La3Au8Al3 (P-1) was studied in r2SCAN meta-GGA, where its mean density of states in a window of roughly ±0.4 eV centred on EF equals 0.483 states/eV per atom.
Within PBEsol+U, Hg(Li) in ULiO3 (R3c) (1 out of 8) is found to have a total spin magnetic moment of the cell of 8.998 Bohr magnetons and a largest local spin magnetic moment μ_spin of 0.879 Bohr magnetons.
BaAg2HfSe4 (I222) was studied in PET-MAD-S 1.6 (machine-learned potential), where its mean atomic volume equals 28.2 A^3/atom.
Within MACE-MPA-0 (machine-learned potential), CaRhBi2 (P4/nmm) is found to have a mean atomic volume of 26.6 A^3/atom.
Within HSE06 hybrid DFT, FeMn4Ta5 (P4/mmm) is found to have a magnetization M of 0.08 μB/atom.
ordered In0.4Ga0.6P0.4Sb0.6(010) (Cm) (t_film = 4.2 Å) was studied in HISS+SOC, where its ionization potential (IP) equals 5.64 eV.
V(As) (q = 0) (site 2 of 5) in Ga4In2PAs5 (Cm) (calculated in a cell of 36 atoms) was studied in HSE06 hybrid DFT (remark: doubtful), where its total spin magnetic moment of the cell equals 0.000 Bohr magnetons and its largest local spin magnetic moment μ_spin equals 0.000 Bohr magnetons.
V(O) (q = 0) (next to 2 In) in InBa2O3Br (P4/nmm) (calculated in a cell of 28 atoms) was studied in HSE06 hybrid DFT, where its maximum atomic displacement in the host lattice equals 0.325 Å.
Within PET-OMAD-S (machine-learned potential), La3P2 (R-3m) is found to have a stiffness matrix element C11 of 65.95 GPa, a stiffness matrix element C12 of 43.79 GPa, a stiffness matrix element C13 of 37.16 GPa, a stiffness matrix element C33 of 78.98 GPa and a stiffness matrix element C44 of -6.58 GPa.
Al4V2Y (I4/mmm) was studied in r2SCAN meta-GGA, where its a-axis lattice constant equals 6.718 Å and its cell parameter along the c axis equals 5.180 Å.
PdNb2Si2 (P4/mbm) was studied in DFT (PBEsol) (remark: without LO-TO splitting), where its ω_max(Γ) equals 507 1/cm.
Fe(Pd) (q = 0) (site 1 of 4) in Pd9FeMg2 (P4/mmm) (calculated in a cell of 48 atoms) was studied in BEEF-vdW, where its mean density of states in a window of roughly ±0.4 eV centred on EF equals 0.833 states/eV per atom, its spin polarisation near the Fermi level equals -19.58 %, its total spin magnetic moment of the cell equals 19.4 Bohr magnetons and its largest local spin magnetic moment μ_spin equals 3.139 Bohr magnetons.
NiMoTiHf (F-43m) was studied in HSE06 hybrid DFT (remark: doubtful: it includes the strain energy of another functional's geometry), where its enthalpy of formation equals -0.20 eV per atom.
Within MS-B86bl, InSc2N3(100) (P4/nmm) (t_film = 4.8 Å) (remark: doubtful: it includes the strain energy of another functional's geometry) is found to have a surface energy per unit area of 2.52 J/m2.
ScLiK2Cl6(100) (I4/m) (t_film = 6.9 Å) was studied in HISS, where its ionization potential (IP) equals 7.89 eV.
Within HISS, VK2Br6(001) (C2/m) (t_film = 11.8 Å) is found to have a computed bandgap energy of 2.46 eV.